Calculated properties

| Formula | Symmetry | System | Functional | Remark | PAW-sphere p spin population of the atom [electrons] |
|---|---|---|---|---|---|
| polar orthorhombic HfO2 | #29 | pair made of N substituting for O and Sr substituting for Hf, charge 0, spin 1/2, on the O site with 3 Hf at a mean 2.10 Å, about C1 symmetry, nucleus: O with 1 N at 1.38 Å and 4 Hf at 2.25 to 2.66 Å, 1.38 Å from the atom with the most spin | DFT-HSE06 | the electron may be partly the host's own | 0.109 |